DFT results

Calculations on the gas-phase dissociation Al(OEt)3⁻ → Al(OEt)2⁻ + OEt with ωB97M-V//ωB97X-D3(BJ) (remark: not checked against measurements; a structure keeps a stray imaginary mode) yield a dissociation energy at 0 K of 3.32 eV.
Calculations on perovskite SrTiO3 with 1 Zr for Ti in 4 formula units ((111) film at +2% biaxial strain, space group P1, pseudocubic axes a ≤ b ≤ c) with DFT-LDA (remark: not checked against measurements; for one orientation of the dopants) yield a lattice constant a of 3.930 Å, a lattice constant b of 3.933 Å, a lattice constant c of 3.963 Å, a volume per formula unit of 61.21 Å³, a mean bond angle at the anions that join octahedra of 164.9 degrees and a largest deviation of a cell angle from 90° of 1.6 degrees.
With r²SCAN+rVV10, we obtain for the reaction Si-N + H2 → Si-H + H-N of one molecule with one Si-N bond in Si$_{40}$O$_{40}$N$_{18}$C$_{10}$H$_{14}$ model of amorphous SiOCN with 11 at.% hydrogen (at one 1.71 Å bond picked as typical, with the attacked Si bonded to 1 O and 3 N, and the leaving N to 3 Si at angles of 117° and 135° to the bond, at the transition state) (remark: the glass is a bond-switching model; the attacked bond doesn't fully break; a higher saddle may lie on the way) an imaginary wavenumber with the rest of the glass held still of 757 cm-1, a distance from the attacked Si to the leaving N of 1.84 Å, a distance from the attacked Si to the molecule's attacking H of 1.71 Å, a distance from the molecule's attacking H to the transferred H of 1.13 Å and a distance from the leaving N to the transferred H of 1.18 Å.
Calculations on the gas-phase reaction Ru(MeCp)(dmpd) → Ru(MeCp) + dmpd (dmpd: 2,4-dimethylpentadienyl) with CCSD(T)//PBE0-D3(BJ) (remark: not checked against measurements) yield a bond dissociation enthalpy at 298 K of 538.7 kJ/mol.
Calculations on SiCl3I adsorbed on Ni/Si-terminated NiSi(111) with rev-vdW-DF2 yield a zero-point energy change on adsorption of 0.02 eV, a net Bader charge on the adsorbate of 0.01 e, a work function change on adsorption (one adsorbate per 1.16 nm²) of -0.28 eV and a highest harmonic wavenumber of the adsorbate of 582 cm-1.
With optB88-vdW//r²SCAN+rVV10, we obtain for H2O adsorbed on a full inhibitor layer of methoxytrimethylsilane (bound by SiMe3(OMe) + H* → SiC3H9* + CH4O; 2.5 per nm²) on amorphous HfO$_2$ film surface with an areal OH density of 6.7/nm² (1.19 nm² supercell) (remark: r2SCAN+rVV10 missed its lab check on layers' densities and losses; one patch of a glass that a learned potential made) a molecular adsorption energy (negative if bound) of -0.95 eV.
With r²SCAN+rVV10, we obtain for single Na atom on suspended pristine single-layer 1H-MoS$_2$, 4% biaxial tension applied (at the site where it adsorbs) (remark: this method missed its lab check) a distance from the sheet's mid-plane of 3.51 Å.
Calculations on the W$_{Al}$ defect in NiAl (nickel monoaluminide) (#221) with LAK + defect scattering theory (remark: not checked against measurements) yield a residual resistivity in the dilute limit of 13.2 μΩ cm per at.%.
Calculations on Cr on Ga's site in beta-Ga2O3 (C2/m) (charge +1, spin 1, on the Ga site with 6 O at a mean 2.00 Å, about Cs symmetry, nucleus: Ga with 4 O at 1.82 to 1.89 Å, 3.32 Å from the atom with the most spin, mean of 2 alike) with hybrid DFT (HSE06) (remark: the isotropic part lacks core polarization) yield an isotropic ⁶⁹Ga hyperfine coupling a of 15.9 MHz and an axial ⁶⁹Ga hyperfine coupling b (A∥ = a + 2b) of 1.25 MHz.
Calculations on fluorine interstitial defect in amorphous In-Ga-Zn oxide of metal composition In:Ga:Zn = 2:1:1 (charge -1, as a fluoride ion, with F bonded to Ga at 2.10 Å, In at 2.22 Å, Zn at 2.26 Å) with DFT (r2SCAN) (remark: a learned potential made the glass) yield a highest harmonic wavenumber of the defect's atoms, with the host held of 359 cm-1 and a Bader charge of that F of -0.82 e.
With LDA on r²SCAN+rVV10 geometries, we obtain for Mg_Al at the 180° domain wall parallel to (11$\bar{2}$0) in hexagonal wurtzite AlN (armchair 180° wall, charge state -1, A = 107 Å² per defect, wall moved as a whole and held flat) (remark: not checked against measurements; uncorrected for its images' field, which can attract the wall) a barrier for the wall to step through the defect (easier direction) of 1.838 eV, a barrier for the wall to step through the defect (harder direction) of 1.838 eV, a highest overall climb for the wall to pass the defect (easier direction) of 1.975 eV and a highest overall climb for the wall to pass the defect (harder direction) of 1.975 eV.
Calculations on interstitial F in amorphous In-Zn oxide (In:Zn = 1:1) (at a site where it rests at charge -1 as a fluoride ion, with F bonded to In at 2.12 Å, Zn at 2.27 Å, Zn at 2.38 Å, Fermi level at the conduction band minimum, against ½F2) with DD-PBE0 (remark: a learned potential made the glass; not checked against measurements; one site in one model) yield a formation energy (charge -1) of -3.23 eV.